First-principles data

Calculations on Al<sub>7</sub>GaO<sub>72</sub>V<sub>24</sub> (P-1) with DFT (r2SCAN) yield a magnetization M of 0.00 μB per atom.
Calculations on KSbSe<sub>2</sub> (P-1) with r2SCAN+rVV10 yield a magnetization M of 0.00 μB per atom.
Calculations on Al<sub>5</sub>Ge<sub>5</sub>V<sub>2</sub> (Cmcm) with DFT (r2SCAN) yield a magnetization M of 0.00 μB per atom.
With DFT (r2SCAN), we obtain for Ba(C<sub>2</sub>H<sub>2</sub>O<sub>4</sub>)(C<sub>2</sub>O<sub>4</sub>)·2H<sub>2</sub>O (C2/c) a magnetization M of 0.00 μB per atom.
With DFT (r2SCAN), we obtain for HfPt2Ag (Pmmn) a magnetization M of 0.00 μB per atom.
With r2SCAN+rVV10, we obtain for Cd<sub>8</sub>IrTe<sub>12</sub>Zn<sub>3</sub> (P1) a magnetization M of 0.00 μB per atom.
Calculations on AgBaInSn<sub>2</sub> (I4mm) with r2SCAN+rVV10 yield a magnetization M of 0.00 μB per atom.
With DFT (r2SCAN), we obtain for O<sub>2</sub>Sc<sub>5</sub> (C2/m) a magnetization M of 0.00 μB per atom.
With DFT (r2SCAN), we obtain for GeMn<sub>3</sub>Sn<sub>2</sub> (P6/mmm) a magnetization M of 1.25 μB per atom.
Calculations on rutile MgF2 (P42/mnm) with r2SCAN+rVV10 yield a magnetization M of 0.00 μB per atom.
Calculations on NbRh3 (Pm-3m) with DFT (r2SCAN) yield a magnetization M of 0.00 μB per atom.
Calculations on FePt<sub>2</sub>Ta (I4/mmm) with DFT (r2SCAN) yield a magnetization M of 0.66 μB per atom.
Calculations on NiSO4 (Cmcm) with r2SCAN+U yield a magnetization M of 0.00 μB per atom.
Calculations on Ca3YTe4 (R-3m) with r2SCAN+rVV10 yield a magnetization M of 0.00 μB per atom.
Calculations on the erbium copper arsenide ErCuAs2 (P4/nmm) with r2SCAN+rVV10 (remark: 4f moments left out) yield a magnetization M of 0.00 μB per atom.
With DFT (r2SCAN), we obtain for MgNb<sub>8</sub>O<sub>48</sub>Pb<sub>16</sub>Ti<sub>4</sub>Zn<sub>3</sub> (Cm) a magnetization M of 0.00 μB per atom.
With r2SCAN+rVV10, we obtain for ScInS3 (C2/m) a magnetization M of 0.00 μB per atom.
Calculations on O<sub>2</sub>SrZn (Pnma) with PBE0 yield a magnetization M of 0.00 μB per atom.
Calculations on N<sub>12</sub>Ta<sub>11</sub>V (R32) with DFT (r2SCAN) yield a magnetization M of 0.00 μB per atom.
With DFT (r2SCAN), we obtain for Ba<sub>6</sub>Ga<sub>4</sub>O<sub>15</sub>Sc<sub>2</sub> (Cc) a magnetization M of 0.00 μB per atom.
With r2SCAN+rVV10, we obtain for K3SiTe3 (C2/m) a magnetization M of 0.00 μB per atom.
Calculations on O<sub>6</sub>PdTi<sub>2</sub> (P4<sub>2</sub>/mnm) with r2SCAN+U yield a magnetization M of 0.00 μB per atom.
Calculations on InSe<sub>3</sub>Si (P-31m) with vdW-DF3-opt2 yield a magnetization M of 0.00 μB per atom.
With DFT (r2SCAN), we obtain for Cu<sub>2</sub>O<sub>4</sub>Zn (I4<sub>1</sub>/amd) a magnetization M of 0.00 μB per atom.